[r2SCAN+rVV10] normal-density amorphous SiO2 generated by bond switching, reaction Si-O + HCl → Si-Cl + H-O of one molecule with one Si-O bond, at one 1.62 Å bond picked as typical, with the attacked Si bonded to 4 O, and the leaving O to 2 Si at an angle of 156° to the bond, in the product (remark: the glass is a bond-switching model; the attacked bond doesn't fully break): distance between the attacked Si and the leaving O = 1.81 Å, distance between the attacked Si and the Cl of the molecule = 2.23 Å, distance of the transferred hydrogen atom from the molecule's chlorine atom = 3.67 Å, O···H distance (leaving atom to transferred atom) = 1.03 Å